crystal & symmetry & theory & modulus of the Mn atomic spin moment with SO coupling [μ_B] \\
\hline
MnRh$_{2}$IrS$_{8}$ & P2/m, No. 10 & DFT-r2SCAN & 0.82 \\